DFT results

Within ωB97X-D3(BJ), the gas-phase silylation Ir(acac)(cod) + Si2H6 → Ir(SiH3)(cod) + SiH3OC(CH3)(CHC(CH3)(O)) (acac: acetylacetonate, cod: 1,5-cyclooctadiene) is found to have an entropy of the singlet transition state for step 2 of 2 relative to the separated reactants at 298 K and 1 bar of -186.8 J/(mol K) and a zero-point part of the activation enthalpy with respect to the separated reactants in step 2 of the 2-step singlet mechanism of 8.4 kJ/mol.
Within HSE06 on r2SCAN geometries, an O atom (bonded to 4 In; 2.91 Å from the defect) at an O vacancy (charge +2; the missing O was bonded to 2 In and 2 Zn; nearest metals In at 2.0 Å, Zn at 2.5 Å, In at 2.6 Å, Zn at 3.1 Å and Zn at 3.3 Å) in underdense amorphous InGaZnO$_{4}$ of density 5.53 g/cm³ (remark: such values missed their lab check; a learned potential made the glass; includes a lasting rearrangement of the glass) is found to have a ¹⁷O NMR quadrupolar coupling parameter C_Q of 2.87 MHz.
Within LC-ωPBE-D3(BJ)/SMD//B3LYP-D4, the splitting of SiH$_{2}$(GeH$_{3}$)-GeH$_{3}$ (model cluster for SiGe) at its Si–Ge bond by the HF$_{2}$⁻ anion together with the NH$_{4}$⁺ cation in aqueous medium (microsolvated by 3 additional H2O, c(preassociated etchant) = 1 mol/L, competing associative path, not the lowest path found) (remark: this method missed its lab check; ωB97M-V's barriers for Ge and SiGe are far above those from measured etch rates) is found to have a Gibbs free energy barrier at 25 °C (largest rise from the reactants or any preceding minimum) of 104.8 kJ/mol.
Within PBE0-D3(BJ)/SMD//B3LYP-D4, the aqueous cleavage of the Si-O bond of Si(CH3)2(OH)-OSi(OH)3 (a cluster model of a low-k organosilicate) by OH⁻ (3 further explicit waters, etchant at 1 mol/L, associative path) (remark: this method missed its lab check) is found to have a Gibbs free energy barrier at 25 °C (largest rise from the reactants or any preceding minimum) of 86.6 kJ/mol and a log₁₀(k$_{TST}$/s⁻¹) per bond (25 °C, [etchant] = 1 M) of -2.4.
Within r2SCAN-D4//ωB97X-D3(BJ), the gas-phase dissociative electron attachment e⁻ + GeMe3(CH2Ph) → GeMe3⁻ + CH2Ph (remark: not checked against measurements) is found to have a thermochemical onset at 0 K of 1.55 eV.
Within RPBE//r2SCAN+rVV10, the etch step (*N)2SiF2 + COF2(g) → (*N)SiF3 + *N(COF) (COF2 breaking the Si-N back bond; once the site has reacted with 1 HF; the site also has a dative bond to *NH2) on β-Si3N4(0001) with 6.0 NH2 and 6.0 NH per nm² (1.50 nm² cell) (remark: not checked against measurements; other bonds change too) is found to have an energy of reaction from isolated reactants to product at the most favorable site sampled of 0.72 eV.
Within harmonic transition-state theory on optB88-vdW//rev-vdW-DF2, CCCCC(ads) → CCC(ads) + C2(ads) on Rh(211) (remark: the same calculation in rev-vdW-DF2 missed its lab check on barriers) is found to have a log10(k$_{1}$/s⁻¹), forward step, T = 200 °C of 4.7, a log10(k$_{1}$/s⁻¹), forward step, T = 300 °C of 6.3, a log10(k$_{1}$/s⁻¹), forward step, T = 400 °C of 7.4 and a log10 of the reverse rate constant in s⁻¹ at 300 °C, per site at unit coverages of -0.9.
the gas-phase ion-pair formation e⁻ + Te(tBu) → Te⁻ + tBu⁺ + e⁻ was studied in r2SCAN-D4//ωB97X-D3(BJ) (remark: not checked against measurements), where its thermochemical onset at 0 K equals 6.65 eV.
Al_Zr in ZrSi$_{2}$(021) (Si-terminated, site depth 4.6 Å) (axes c < a < b) was studied in BEEF-vdW on rescaled rev-vdW-DF2 geometries (remark: the same calculation in rev-vdW-DF2 missed its lab check on pure metals; metastable, as a structure with a displaced host atom lies lower), where its formation energy of substitutional Al on the Zr site (referenced to the elemental solids) equals 3.83 eV.
Within transition-state theory on optB88-vdW//r2SCAN+rVV10, the reaction imidazole → N2C3H3* + H* (by N-H scission) on W(110) (clean surface) (10 Pa gas pressure, 1.13 nm² cell) (remark: r2SCAN+rVV10 missed its lab check on sticking probabilities; assumes that the H is carried off; with estimated vibrations) is found to have a base-10 logarithm of the per-site net rate in s⁻¹ at 150 °C, assuming no competing reactions of 1.4, a base-10 logarithm of the per-site net rate in s⁻¹ at 250 °C, assuming no competing reactions of 3.7, a base-10 logarithm of the per-site net rate in s⁻¹ at 350 °C, assuming no competing reactions of 4.4 and a base-10 logarithm of the per-site net rate in s⁻¹ at 450 °C, assuming no competing reactions of 4.4.
Within r2SCAN+rVV10, a Cl atom (in Cl3H2HfO3Zr; bonded to Zr; accepting an H bond from O; one of 3 alike) of the adsorbed product of the step Hf-O-H* + ZrCl4 → Hf-O-ZrCl3* + HCl (earlier: HfCl4 binds at O-H and loses Cl as HCl, then H2O replaces the grafted group's Cl with OH, releasing HCl (three times)) on OH-terminated α-cristobalite SiO$_{2}$(101) bearing 4.9 single Si–OH groups per square nanometer (coverage = 0.61/nm2) (remark: the product may have lower forms) is found to have a d_Cl-Zr of 2.41 Å, a H-bond distance as acceptor, measured to the H on the donor O of 2.38 Å and a perpendicular height above the outermost heavy atom of the adsorbate-free substrate of 1.7 Å.
Within RPBE//rev-vdW-DF2, the COH_ad → OH_ad + C$_{ad}$ step on the Ru/Si-terminated RuSi(110) slab (CsCl-type lattice) (remark: not checked against measurements) is found to have a Δ$_{r}$E for separately adsorbed species of -0.13 eV.
gaseous Ga(NH3) (name: amminegallium) was studied in ωB97M-V//ωB97X-D3(BJ), where its GS spin multiplicity equals 2.
The band of the skeletal bend at Si bonded to three C and O (mixed with the skeletal bend at In bonded to six O; antisymmetric In-O stretch of O bonded to two In and Si; the higher in wavenumber of 2 such; one mode per cell) at the reacting site after the step O-H* + SiMe3(NMe2) → O-SiMe3* + HNMe2 on hydroxylated (111) surface of bixbyite In$_{2}$O$_{3}$ with a bridging OH density of 3.4 nm⁻² (1.8 nm² per periodic cell) was studied in rev-vdW-DF2 (remark: not checked against measurements; the product may have lower forms; less sure, as it couples to atoms that were held), where its infrared band strength per cell for out-of-plane polarisation equals 0.7 km/mol.
(1,3-cyclohexadiene)(p-cymene)ruthenium adsorbed on amorphous WO3 with 4.1 OH per nm² (a model of tungsten's native oxide) (1.46 nm² cell) was studied in transition-state theory on HSE06-D3(BJ)//r2SCAN+rVV10 (remark: not checked against measurements; an electron probably moves on adsorption; its electronic state is in doubt; one patch of a glass that a learned potential made; the adsorbed molecule is an ion), where its Arrhenius activation energy of molecular desorption at 250 °C equals 1.10 eV, its log10 of the molecular desorption rate constant in s⁻¹ at 150 °C equals 5.4, its log10 of the molecular desorption rate constant in s⁻¹ at 250 °C equals 7.9, its log10 of the molecular desorption rate constant in s⁻¹ at 350 °C equals 9.6 and its log10 of the molecular desorption rate constant in s⁻¹ at 450 °C equals 10.8.
An In atom (neighbours O at 2.03, 2.13, 2.17, 2.22 and 2.35 Å; nearest metal Zn at 2.85 Å; 4.92 Å from the defect) at an O vacancy (charge +1; the missing O was bonded to 2 In and 2 Zn; nearest metals In at 2.0 Å, Zn at 2.1 Å, In at 2.2 Å, Zn at 2.9 Å and Zn at 3.5 Å) in In-Zn-O in the amorphous phase (In:Zn at. ratio 1:2) was studied in LAK on r2SCAN geometries (remark: not checked against measurements; a learned potential made the glass; it may ionize in a larger cell; the isotropic part lacks core polarization; this form is never the stable one in HSE06), where its ¹¹⁵In hyperfine tensor average (A$_{xx}$ + A$_{yy}$ + A$_{zz}$)/3 equals 86.0 MHz, its ¹¹⁵In HFCC (smallest-magnitude principal component) equals 84.0 MHz, its intermediate-magnitude principal value of the ¹¹⁵In hyperfine tensor equals 84.0 MHz and its ¹¹⁵In A-tensor principal value (largest by absolute value) equals 89.0 MHz.